Calculated properties

Within r²SCAN+SOC, CoNi2Zr (P4/mmm, tetragonal) is found to have a magnetic anisotropy constant of 0.16 MJ/m³ and a magnetic anisotropy energy of 0.050 meV per magnetic atom.